Calculated properties

DFT (PBE) run on orthorhombic HfZr₃O₈ in Pmmm, orthorhombic finished: volume = 13.0 A^3/atom